Simulation summary

TiSnSi8C10 (space group R3m); PBEsol0 (remark: doubtful: it includes the strain energy of another functional's geometry); alloy formation enthalpy from the R3m parent compounds SnSi4C5 and TiSi4C5: 5.537 meV/atom